DFT results

| Compound | Space group | Functional | Result |
|---|---|---|---|
| HfZrO4 | Pc | PBEsol | lowest optical-branch frequency at the BZ center (negative for an imaginary mode) 127.7 cm-1; direction-averaged optical dielectric constant 5.301; n∞ (orientational average) 2.302 |
| InAlPAs | R3m | HSE06@PBE | calculated E_gap 1.6 eV |